rev-vdW-DF2 gives Y2RuNiZn in Imm2, No. 44 (-2% biaxial strain in the (001) plane) a computed band gap of 0.00 eV. DFT-HSE06 gives AuIrS2 in R-3m, No. 166 an E_f of -0.49 eV/atom. DFT-HSE06 predicts that TaNi2Si3 in P-4m2 has an electronic density of states near the Fermi level (within about 0.2 eV) of 0.318 states/eV per atom, an arithmetic mean of the Voigt and Reuss shear moduli of 62.98 GPa, a modulus of elasticity (Hill average) of 168.8 GPa, a c11 of 303.0 GPa, a c12 of 75.17 GPa and a c13 of 137.0 GPa. PET-OMat-S (machine-learned potential) predicts that GaAl4As4P in I-4m2 has an E_f of -0.48 eV/atom. DFT-HSE06 predicts that Nb2Mo3Al in R-3m (remark: without LO-TO splitting) has an ω_max(Γ) of 489 cm⁻¹. DFT-HSE06 predicts that Ir4Sb3AsTe4 in Cm, No. 8 has an E_f of -0.59 eV/atom. DFT (LDA) gives KCdGaTe3 in P1, No. 1 (remark: doubtful: the gap is so narrow that the bands may be inverted) a hole effective mass m_h* harmonically averaged over directions of 0.951 m0. DFT-PBEsol predicts that silver iron disulfide in I-4, No. 82 (remark: without LO-TO splitting) has an ω_max(Γ) of 397 cm⁻¹. DFT-PBEsol predicts that Nb4WMo3 in P4/mmm, No. 123 has a c33 of 404.4 GPa, a c44 of 64.89 GPa, a polycrystalline Poisson's ratio ν (Hill average) of 0.338, a v_L (polycrystal) of 5.732 km s⁻¹, a transverse sound velocity v_t of the polycrystalline aggregate of 2.838 km s⁻¹ and a Θ_D (elastic) of 373.7 K. DD-PBE0 gives NaLaHfO4 in P4/nmm, No. 129 a computed lowest direct band-gap energy E_dir of 5.907 eV. r2SCAN+D3(BJ) predicts that Cs2NaGaH6 in Fm-3m, No. 225 has a computed band gap of 1.65 eV. HISS predicts that K2Li2SeTe in P4mm, No. 99 (-1.2% uniaxial strain along [110]) (remark: without LO-TO splitting) has an ω_max(Γ) of 357 cm⁻¹. BEEF-vdW gives MgAg2SiSe4 in I-42m a hole effective mass m_h* harmonically averaged over directions of 0.855 m0 and a frequency of the highest optical mode at Γ in the computed cell of 392.3 cm⁻¹. DFT-PBEsol gives SnCdSeTe in P4mm a ρ of 6.744 g cm⁻³, a mean nearest-neighbour distance of 2.851 angstrom, a lattice parameter along the a axis of 4.163 angstrom, a cell length c of 6.219 angstrom and an average distance from the Cd site to its first coordination shell of 2.742 angstrom. PBEsol+D3(BJ) predicts that germanium carbide in R-3m, No. 166 (-0.5% biaxial strain in the (0001) plane) has a volume per atom of 12.0 Å³/atom. BLYP gives TiCrSe2 in P-31m, No. 162 (remark: doubtful) a net magnetic moment μ of 0.55 μ_B/atom. DFT-r2SCAN gives YRuIr in Imma, No. 74 (+3% biaxial strain in the (001) plane) a volume per atom of 18.1 Å³/atom. DFT-HSE06 predicts that Mo2SiGe3 in C2, No. 5 (remark: doubtful: it includes the strain energy of another functional's geometry) has an E_f of -0.14 eV/atom. DFT-PBEsol predicts that KIF2 in P63/mmc, No. 194 (-3% biaxial strain in the (10-10) plane) (remark: without LO-TO splitting) has an ω_max(Γ) of 477 cm⁻¹. DFT (LDA) gives VPbO2 in R-3m (+2% uniaxial strain along [1-100]) a net magnetic moment μ of 0.43 μ_B/atom. MS1 gives AlB2-type titanium diboride (-0.75% uniaxial strain along [11-20]) an electronic density of states near the Fermi level (within about 0.2 eV) of 0.135 states/eV per atom, a strain energy per atom of 1.004 meV per atom and a uniaxial stress σ (positive in tension) of -4.883 GPa. DFT-PBEsol predicts that ScTiSnN in P-6m2, No. 187 (remark: without LO-TO splitting) has an ω_max(Γ) of 535 cm⁻¹. DFT-PBEsol predicts that In5GaP2Bi4 in C2 has an electronic density of states near the Fermi level (within about 0.4 eV) of 0.118 states/eV per atom, an arithmetic mean of the Voigt and Reuss shear moduli of 17.66 GPa, a modulus of elasticity (Hill average) of 46.70 GPa, a polycrystalline Poisson's ratio ν (Hill average) of 0.322, a v_L (polycrystal) of 3.181 km s⁻¹ and a transverse sound velocity v_t of the polycrystalline aggregate of 1.629 km s⁻¹. DFT-r2SCAN predicts that TaIrCu4 in F-43m, No. 216 (remark: doubtful) has an electron-phonon coupling parameter of 0.104 and an electron mean free path at room temperature of 15.83 nm.